Computed values

At the scalar-relativistic r2SCAN level, an isolated neutral Cr–Fe atom pair (most stable electronic state found within the spin-unrestricted approach) shows an expectation value of S² at a separation of 0.5 Å of 2.01, an expectation value of S² at a separation of 0.6 Å of 2.01, an expectation value of S² at a separation of 0.7 Å of 2.02, an expectation value of S² at a separation of 0.8 Å of 2.02, an expectation value of S² at a separation of 0.9 Å of 2.02 and an expectation value of S² at a separation of 1 Å of 2.02.
According to scalar-relativistic r2SCAN, an isolated neutral Sb–Ba atom pair (most stable electronic state found within the spin-unrestricted approach) has an expectation value of S² at a separation of 0.35 Å of 0.75, an expectation value of S² at a separation of 0.4 Å of 0.75, an expectation value of S² at a separation of 0.45 Å of 0.75, an expectation value of S² at a separation of 0.5 Å of 0.75, an expectation value of S² at a separation of 0.6 Å of 3.75 and an expectation value of S² at a separation of 0.7 Å of 0.81.